PBE+D3(BJ) predicts that a 2D sheet of S3 Sb2 in No. 12 (1 monolayer) has an ionization potential (IP) of 6.08 eV.
HSE gives Al3As2P in Cmc21 (remark: doubtful: it includes the strain energy of another functional's geometry) a formation energy referenced to the P63mc phases of AlP and AlAs of 2.273 meV/atom.
PBE+D3(BJ) predicts that a 2D sheet of Mo1 S2 Se2 W1 in No. 6 (1 monolayer) (remark: doubtful) has a CBM effective mass of 0.49 m_e.
PBE+D3(BJ) gives a sheet of 1T-PtSe2 in P-3m1 (2 layers) an energy of cleavage of 0.72 J/m2.